{"formula": "interstitial hydrogen in amorphous indium aluminum zinc oxide (In:Al:Zn = 3:1:2)", "case": "mean over O[2In+1Zn] environments", "xc": "r2SCAN", "remark": "a learned potential made the glass; not checked against measurements", "energy relative to the mean O site, charge state +1 [eV]": -0.39}
{"formula": "interstitial H in amorphous Sn-Zn oxide (Sn:Zn = 1:2)", "case": "mean over O sites bonded to 3 Sn + 1 Zn", "xc": "r2SCAN", "remark": "a learned potential made the glass; not checked against measurements", "energy relative to the mean O site, charge state +1 [eV]": 0.37}